Calculations on the (100) surface of Rh3Cd2Ge in Cmmm with learned potential, on a structure that it relaxed and DFT didn't yield a MLIP adsorption energy of CO (MLIP-relaxed structure) of -1.58 eV, a MLIP adsorption energy of CH3 (MLIP-relaxed structure) of 1.00 eV and an adsorption energy difference E_ads(CO) − E_ads(CH3) from MLIP relaxations of -2.58 eV.